First-principles data

| formula | space group | case | lab value | method | ΔH$_{f}$ [eV/atom] |
|---|---|---|---|---|---|
| Al$_{2}$NiTe$_{4}$ | R-3m | - | - | r2SCAN+rVV10 | -0.4 |
| KIr2Si2 | I4/mmm | - | - | r2SCAN | -0.6 |
| Pt$_{8}$Ge | I4/mmm | - | - | r2SCAN | -0.1 |
| InCd$_{4}$Ti$_{4}$B$_{6}$ | P3m1 | - | - | PBEsol | -0.7 |
| ordered Ge$_{0.25}$Si$_{0.75}$ | P-3m1 | - | - | r2SCAN+rVV10 | 0.0 |
| ReV$_{2}$ | P-3m1 | - | - | r2SCAN | -0.4 |
| Sn$_{7}$CsSe$_{8}$S$_{6}$ | R-3 | - | - | r2SCAN+rVV10 | -0.5 |
| wurtzite-stannite SnHgAg$_{2}$S$_{4}$ | - | - | - | r2SCAN+rVV10 | -0.3 |
| Sn$_{5}$Ni$_{2}$ | P4/nmm | - | - | r2SCAN | -0.1 |
| Rh$_{2}$Ge$_{3}$Te$_{3}$ | Cc | - | - | r2SCAN+rVV10 | -0.3 |
| Zn$_{2}$PI | I-42d | - | - | r2SCAN | -0.5 |
| TaNb | Cmmm | - | - | r2SCAN | 0.0 |
| TcMoGe$_{2}$Si$_{2}$ | P2$_{1}$/c | - | - | r2SCAN | -0.3 |
| Ti$_{8}$Ga$_{7}$CuO$_{28}$ | P1 | - | - | HSE06 | -2.5 |
| BeCd$_{2}$Te$_{3}$ | P2$_{1}$/c | - | - | r2SCAN+rVV10 | -0.4 |
| SbS2 | C2/m | - | - | r2SCAN+rVV10 | -0.2 |
| BiK$_{2}$S$_{2}$ | P2$_{1}$/c | - | - | r2SCAN+rVV10 | -1.0 |
| ReCoSi | Pnma | - | - | r2SCAN | -0.3 |
| TaC | I4/m | ISPIN = 1 | TaC (Fm-3m): formation enthalpy = -144.63 kJ/mol (298 K) | r2SCAN | -0.4 |
| LaAu3O6 | P-3m1 | - | - | r2SCAN | -1.1 |
| Sn$_{2}$Nb$_{3}$B$_{4}$ | Cmmm | - | - | r2SCAN | -0.5 |
| RhTa$_{6}$S$_{2}$ | I4/mmm | - | - | rev-vdW-DF2 | -0.5 |
| Nb$_{3}$TiS$_{6}$ | P6$_{3}$/mcm | - | - | r2SCAN+rVV10 | -1.5 |
| CoTaAs | Pnma | - | - | r2SCAN | -0.4 |